Computed values

## film of Nb2AlC on AlSb(001)
r2SCAN with HSE06 band edges results
remark: this method failed its lab check
electron barrier: 0.58 eV
hole barrier: 0.99 eV

## ZrSi(001) deposited on AgAuF4(112)
r2SCAN+rVV10 with HSE06 band edges results
remark: this method failed a lab check: a barrier's change between two metals on one substrate
electron barrier: 0.47 eV
hole barrier: 1.83 eV

## Hf(10-11) deposited on LiNbO2(0001)
r2SCAN+rVV10 with HSE06 band edges results
remark: this method failed a lab check: a barrier's change between two metals on one substrate
electron barrier: 2.21 eV
hole barrier: 0.15 eV

## tetragonal YSi2(101) deposited on NiF2(100)
r2SCAN+rVV10 with HSE06 band edges results
remark: this method failed a lab check: a barrier's change between two metals on one substrate
electron barrier: 2.23 eV
hole barrier: 3.76 eV

## V(111) deposited on WS2(0001)
r2SCAN+rVV10 with HSE06 band edges results
remark: this method failed a lab check: a barrier's change between two metals on one substrate
electron barrier: 0.63 eV
hole barrier: 0.88 eV

## NiAl(110) deposited on fluorite-structured PbF2(111)
r2SCAN+rVV10 with HSE06 band edges results
electron barrier: 2.05 eV

## film of ScRu on Ge(100)
r2SCAN with HSE06 band edges results
remark: this method failed its lab check
electron barrier: 0.25 eV
hole barrier: 0.40 eV

## a-Sr0.8Ge0.2O1.2/4H-SiC
r2SCAN with hybrid band edges results
remark: a learned potential made the glass; this method failed a lab check: barrier for electrons
electron barrier: -0.154 eV

## film of Pd5In3 on CdZnTe2(001)
r2SCAN with HSE06 band edges results
remark: this method failed its lab check
electron barrier: 0.69 eV
hole barrier: 0.79 eV

## Ca on AlSb(001)
r2SCAN with HSE06 band edges results
remark: this method failed a lab check: a barrier's change between two contacts on one III–V crystal; this method failed a lab check: a barrier's change between two nitrides or other such compounds on Si or Ge
electron barrier: 0.48 eV
hole barrier: 1.10 eV

## film of Mo8P5 on Ge(110)
r2SCAN with HSE06 band edges results
remark: this method failed its lab check
electron barrier: 0.54 eV
hole barrier: 0.11 eV

## ScAl3(111) deposited on GaAsO4(0001)
r2SCAN+rVV10 with HSE06 band edges results
remark: this method failed a lab check: a barrier's change between two metals on one substrate
electron barrier: 0.35 eV
hole barrier: 4.96 eV

## film of ZrW2 on Ge(100)
r2SCAN with HSE06 band edges results
remark: this method failed its lab check
electron barrier: 0.45 eV
hole barrier: 0.21 eV

## film of Nb3Ge on diamond(111)
r2SCAN with HSE06 band edges results
remark: this method failed its lab check
electron barrier: 3.99 eV
hole barrier: 1.31 eV

## La2BiO2(103) deposited on TbPO4(110)
r2SCAN+rVV10 with HSE06 band edges results
remark: this method failed a lab check: a barrier's change between two metals on one substrate; 4f levels left out
electron barrier: 2.83 eV
hole barrier: 5.07 eV

## Pm-3m PrMg(110) on Fm-3m CrN(100)
r2SCAN+rVV10 with HSE06 band edges results
remark: this method failed a lab check: a barrier's change between two metals on one substrate; 4f levels left out
electron barrier: 0.62 eV
hole barrier: 1.00 eV

## film of Ni2Ge on CdZnTe2(001)
r2SCAN with HSE06 band edges results
remark: this method failed a lab check: a barrier's change between two contacts on one III–V crystal; this method failed a lab check: a barrier's change between two nitrides or other such compounds on Si or Ge
electron barrier: 0.83 eV
hole barrier: 0.64 eV

## CuAu(101) deposited on B-type pentoxide-structured Nb2O5(110)
r2SCAN+rVV10 with HSE06 band edges results
electron barrier: 1.54 eV

## Ni2Si on AlP(001)
r2SCAN with HSE06 band edges results
remark: this method failed a lab check: a barrier's change between two contacts on one III–V crystal; this method failed a lab check: a barrier's change between two nitrides or other such compounds on Si or Ge
electron barrier: 0.69 eV
hole barrier: 1.56 eV

## film of ErAu2 on β-Ga2O3(001)
r2SCAN with HSE06 band edges results
remark: this method failed its lab check; 4f levels left out
electron barrier: -0.16 eV
hole barrier: 4.35 eV

## Cu(111) deposited on wurtzite-structured ZnO(10−10)
r2SCAN+rVV10 with HSE06 band edges results
electron barrier: 0.30 eV
experimental value: Cu on ZnO: Schottky barrier for electrons = 0.45 eV (300 K, n-type)

## film of Zr3Ga2 on 3C-SiC(100)
r2SCAN with HSE06 band edges results
remark: this method failed its lab check
electron barrier: 0.61 eV
hole barrier: 1.61 eV

## Ru(0001)/1L h-BN contact
r2SCAN+rVV10 with HSE06 band edges results
electron barrier: 2.958 eV
hole barrier: 2.663 eV

## I4/mcm Ta2Ni(211) on Fm-3m MgS(100)
r2SCAN+rVV10 with HSE06 band edges results
remark: this method failed a lab check: a barrier's change between two metals on one substrate
electron barrier: 0.43 eV
hole barrier: 3.41 eV